{"compound": "Ba3Sb2O6", "space_group": "P-1", "method": "r2SCAN+SOC", "valence spin splitting [meV]": 0.00, "valence spin splitting coefficient α [eV Å]": 0.00, "conduction spin splitting [meV]": 0.00, "conduction spin splitting coefficient α [eV Å]": 0.00}
{"compound": "magnesium metaphosphate", "space_group": "C2/c, No. 15", "method": "r2SCAN+SOC", "valence spin splitting [meV]": 0.00, "valence spin splitting coefficient α [eV Å]": 0.00, "conduction spin splitting [meV]": 0.00, "conduction spin splitting coefficient α [eV Å]": 0.00}
{"compound": "Cs2La2CeS6", "space_group": "C2/m, No. 12", "method": "r2SCAN+SOC", "valence spin splitting [meV]": 0.00, "valence spin splitting coefficient α [eV Å]": 0.00, "conduction spin splitting [meV]": 0.00, "conduction spin splitting coefficient α [eV Å]": 0.00}
{"compound": "P2TeO6F2", "space_group": "P-3", "method": "r2SCAN+SOC", "valence spin splitting [meV]": 0.00, "valence spin splitting coefficient α [eV Å]": 0.00, "conduction split off energy [eV]": 0.79, "conduction spin splitting [meV]": 0.00, "conduction spin splitting coefficient α [eV Å]": 0.00}